compound & symmetry & method & remark & SrTiO3–SrZrO3 mixing energy (I4/mcm endmembers as reference) [meV atom⁻¹] \\
\hline
Sr2ZrTiO6 & #87 & r2SCAN+D3(BJ)-ATM & doubtful: the cell and its end members may not have kept one structure & 9.070 \\